Calculated properties

Task: estimate the HSE06 at r2SCAN's lattice result for Cl on the C site in 4H-silicon carbide (polytype 4H, total charge Q = +2, local symmetry Cs).
Answer: mean Cl–Si distance (defect Cl to 3 Si neighbours) 2.266 Å